Calculated properties

* amorphous HfO2 surface at a coverage of 6.7 OH per nm², Cl atom (bonded to Zr; accepting 2 H bonds from O) of intact adsorbed ZrCl4, adsorbed at an areal density of 0.84/nm²: r2SCAN ΔSCF on r2SCAN+rVV10 geometries (remark: its lab check passed, but had no case like this; one small patch, and a learned potential made the glass; a bond of the surface opens) Cl 2p3/2 core-level binding energy (CLBE, from the surface's pre-adsorption vacuum level, aligned to one measured peak) 203.42 eV
* Cd (space group P63/mmc), slip by 1/3[2-1-10] on (0001): PBEsol on r2SCAN geometries (remark: not checked against measurements) unstable stacking fault energy γ_usf with relaxation only normal to the slip plane 158 mJ/m²
* MoO2Cl2 + H2 → Mo(OH)2Cl2 (addition, gas phase): ωB97X-D3(BJ) interatomic distance across the former H–H bond in the product 4.20 angstrom, product Mayer bond order (MBO) for the broken H–H bond 0.00, length of the newly formed H–O bond in the product 0.97 angstrom, Mayer bond order of the product's new hydrogen–oxygen bond 0.94, Hirshfeld (stockholder) charge of molybdenum in the product 0.76 e
* a-InGaZnO4 (low density, 5.53 g/cc), O atom (bonded to 1 In and 3 Zn; 3.34 Å from the defect) at an O vacancy (charge +2; the missing O was bonded to 2 In and 1 Zn; nearest metals In at 2.2 Å, In at 2.4 Å, Zn at 2.6 Å, Zn at 3.7 Å and Zn at 3.7 Å): LAK on r2SCAN geometries (remark: such values missed their lab check; a learned potential made the glass; the sign means little, as η is near 1) NQCC C_Q for ¹⁷O -2.59 MHz